Simulation summary

At the RPBE + Boltzmann transport with electron-phonon scattering level, Ni2TaAl (space group Fm-3m) (remark: the same calculation in r2SCAN missed its lab check on Hall coefficients for a constant mean free path; the lattice has imaginary phonons at 295 K in one or more functionals) shows a weak-field ordinary Hall coefficient at 295 K of 2.65 ×10⁻¹⁰ m³/C and a lattice-scattering-limited Hall mobility at 295 K of 4.3 cm² V⁻¹ s⁻¹.
According to rev-vdW-DF2, an ordered monolayer of the silanetriol C6H8O3Si (O-H* + R-Si(OH)3 → O-Si(OH)2R* + H2O, R = phenyl) on α-quartz SiO2(0001) with 9.7 geminal silanols per nm² (4.87 molecules per nm², 2 per cell) (remark: this kind of calculation missed its lab check; such changes were mostly too negative; the silanes aren't cross-linked; includes a rearrangement of the surface) has a work function shift relative to the uncoated surface, from the vacuum potential step in the absence of band bending of -1.84 eV.
According to ωB97M-V/SMD//B3LYP-D4 with 12 explicit outer waters, the uncharged aqueous species [Ru(C2O4)(H2O)4] (octahedral, singlet, ligand bound by 2 carboxyl O; ligand, in any protonation state: oxalate) has a total charge on the outer waters from IAO population analysis of 0.18 e.
According to ωB97M-V/SMD//B3LYP-D4 with 12 explicit outer waters, the aqueous hydrolysis step [Si(C3H2O4)(OH)3]⁻ + H2O → [Si(C3H2O4)(OH)4]²⁻ + H⁺ (ligand, in any protonation state: malonate) (remark: this method missed its lab check; the method's mean absolute error on like measurements is 1.6 log units; a species often fell apart among outer waters) has an acid dissociation exponent at 25 °C of 9.0 and a standard Gibbs free energy of reaction at 25 °C of 51.2 kJ/mol.
According to HSE06-D3(BJ)//r2SCAN+rVV10, the reaction [C2H3O2]* + Hf(NEtMe)4 → NEtMe* + [C2H3O2]Hf(NEtMe)3 (Hf(NEtMe)4 = tetrakis(ethylmethylamido)hafnium) at a full inhibitor layer of acetic acid (bound by AcOH + NH2* → C2H3O2* + NH3; 4.3 per nm²), less one molecule per cell, on amorphous Si3N4 with 4.3 NH2 and 4.3 NH per 100 Å² of surface (lateral cell area: 1.16 nm²) (remark: not checked against measurements; its edge-sharing tetrahedra may be unusually reactive; one patch of a glass that a learned potential made; the slab has a lower form) has an energy change of reaction from isolated reactants to adsorbed products of -1.65 eV and an E(separated products) − E(separated reactants) of -0.68 eV.
According to PBEsol, W substituting for Sc at the Σ5 (310)[001] symmetric tilt grain boundary in L12 Al3Sc (one solute atom per 1.06 nm²) (remark: not checked against measurements) has a lowest segregation energy, referenced to a substitutional site in bulk Al3Sc (negative values favour segregation) of -0.74 eV.
At the r2SCAN+rVV10 level, initially bare m-HfO2(-111) after adsorption of 10.7 HCl/nm² (lateral cell area of 1.31 nm²) (remark: a rebuilt layer, which a real surface needn't reach) shows a modification-induced vacuum level shift, measured against the potential deep inside the slab of 2.02 eV.
According to optB88-vdW//rev-vdW-DF2, the reaction AlH(iPr-amd)* → AlH* + iPr-amd* on Al/Co-terminated CoAl(110) (iPr-amd: N,N'-diisopropylacetamidinate) (remark: the same calculation in rev-vdW-DF2 missed its lab check; a much lower path may exist; DFT didn't follow the whole path) has an energy barrier for the surface reaction from the adsorbed initial state of 2.49 eV.
According to B3LYP-D4/C-PCM, aqueous SiH2(OH)-SiH3 (before any attack on the bond shown by the dash) has a Si–Si distance to the leaving group of 2.346 Å.
At the ωB97X-D3(BJ) level, gaseous LaCp (name: (cyclopentadienyl)lanthanum) (remark: a ground state's spin is unsure) shows a center-to-ligand d_min(La–C) of 2.721 Å and a largest La–C separation between centre and ligand of 2.742 Å.
According to DLPNO-CCSD(T)/CBS//B3LYP-D4 plus ωB97M-V/SMD solvation, the hydrolysis of the Si–O bond of Si(CH3)3-OSiH3 (a low-k organosilicate cluster model) in aqueous solution (direct pathway with no adduct intermediate, in pure water, 3 extra water molecules treated explicitly) (remark: this method missed its lab check) has a Gibbs energy of activation at 25 °C taken as the largest increase from the reactants or any preceding minimum of 163.6 kJ/mol and a log10(k_Eyring/s⁻¹) per bond at 25 °C in pure water of -15.9.
According to r2SCAN-D4/SMD//B3LYP-D4, the aqueous cleavage of the Ge-O bond of GeH2(GeH3)-OH (a cluster model of germanium) by HF with H3O⁺ (3 additional explicit water molecules, 1 M preassociated etchant, associative pathway) (remark: this method missed its lab check; no saddle was found, so a constrained structure stands in for it) has a G_rel(TS2) at 25 °C (Ge–O bond rupture, isolated reactants = 0) of 18.9 kJ/mol.